Within WC, the (11-20) facet of NiAs-type CrTe (slab thickness = 4.1 Å) (remark: doubtful: it includes the strain energy of another functional's geometry) is found to have an E_surf of 0.47 J/m2.
Within DFT (PBEsol), SnHf2SiO8 (P-1) is found to have a formation energy from the elements of -2.77 eV/atom.
Measurements on FeCl2 (hexagonal, R-3m) find an ordered moment of 4.4 μB (for Fe, neutron diffraction). 1T-FeCl2 was studied in DFT (LDA), where its density of electronic states g(E) within roughly 0.2 eV on either side of the Fermi level equals 0.950 states/eV per atom, its average band velocity magnitude at E_F equals 1.143 10⁵ m/s, its spin polarization near E_F equals -100 % and its highest spin magnetic moment among all atomic sites equals 3.377 μB.
Within DFT (PBE), the (11-20) facet of InAlO3 (R3c) (slab thickness = 10.4 Å) is found to have an ionization energy of 6.59 eV.
In experiments on BiSCl (Pnma), the band gap is 1.89 eV (SbSI type). demicheleite-(Cl) (BiSCl) (Pnma) was studied in HSE06@PBE, where its computed largest energy gap near the Fermi level equals 2.426 eV and its computed electronic gap between occupied and empty levels equals 2.426 eV.
Within DFT (PBE), a thin film exposing the (110) face of GaSb (around 13 angstroms thick, outermost antimony swapped out for phosphorus) is found to have an electron affinity (EA) of 4.49 eV.
Within DFT (PBEsol), the (11-20) facet of Al2NP (R3m) (slab thickness = 6.9 Å) is found to have an electron affinity (EA) of 3.94 eV.
Within MEAM (force field), L10 PdCo is found to have a ΔE_mix vs. Fm-3m Pd and Fm-3m Co of -136.1 meV/atom.